Calculated properties

Formula & System & Method & Remark & Segregation energy at the most stable site, relative to an interstitial site in bulk Mo (negative = favorable segregation) [eV] \\
\hline
Mo (bcc) grain boundary (Σ3, twist, (110) plane) with N solute & 1 solute atom per 0.84 nm² & RPBE & the same calculation in r2SCAN missed its lab check & -1.26 \\